Relaxed structures from a DFT study of gaseous Sc(NMe2)3; name: tris(dimethylamido)scandium

They can include metastable forms and fragments. An ion may have rearranged or come apart. Learned potentials proposed many of the starting structures.

The cation of Sc(NMe2)3 (6 C, 18 H, 3 N and 1 Sc atoms, charge +1, doublet), relaxed in ωB97X-D3(BJ):
28
pbc="F F F"
Sc 0.187 0.6 -0.36
C -2.549 1.691 0.793
N -1.657 1.146 -0.214
C -2.272 0.972 -1.52
H -2.933 2.684 0.498
H -3.419 1.03 0.964
H -2.016 1.806 1.749
H -2.658 1.92 -1.937
H -3.102 0.24 -1.511
H -1.528 0.587 -2.259
C -0.904 -2.365 -0.943
N 0.299 -1.57 -0.974
C 1.499 -2.319 -1.244
H -1.747 -1.785 -0.543
H -0.755 -3.28 -0.344
H -1.148 -2.691 -1.973
H 1.739 -2.935 -0.356
H 1.354 -3.013 -2.091
H 2.35 -1.655 -1.443
C 2.767 0.782 0.51
N 1.434 0.876 1.082
C 1.416 1.189 2.498
H 3.358 -0.058 0.921
H 2.712 0.613 -0.594
H 3.351 1.711 0.641
H 1.93 0.411 3.091
H 0.378 1.257 2.856
H 1.912 2.154 2.705

The anion of Sc(NMe2)3 (6 C, 18 H, 3 N and 1 Sc atoms, charge -1, doublet), relaxed in ωB97X-D3(BJ):
28
pbc="F F F"
Sc 0.154 -0.506 0.757
C -2.46 -1.019 -0.912
N -1.184 -1.48 -0.438
C -0.843 -2.772 -0.974
H -2.685 -0.019 -0.503
H -2.5 -0.934 -2.024
H -3.299 -1.695 -0.622
H -1.572 -3.565 -0.693
H -0.785 -2.775 -2.089
H 0.144 -3.102 -0.598
C -1.865 1.371 1.997
N -0.604 1.309 1.305
C -0.074 2.616 1.029
H -2.252 0.355 2.196
H -2.649 1.912 1.414
H -1.794 1.885 2.983
H 0.119 3.209 1.954
H 0.881 2.538 0.482
H -0.761 3.234 0.402
C 2.997 0.451 0.397
N 1.913 -0.244 -0.247
C 2.23 -0.605 -1.601
H 3.929 -0.158 0.457
H 2.728 0.72 1.435
H 3.272 1.399 -0.126
H 1.375 -1.116 -2.075
H 2.476 0.28 -2.235
H 3.108 -1.29 -1.671
